Calculated properties

Formula, Symmetry, Method, Largest Sr–ligand distance in the first coordination shell [angstrom]
SrCaMgPAs, "Cmc21, no. 36", HSE06, 3.748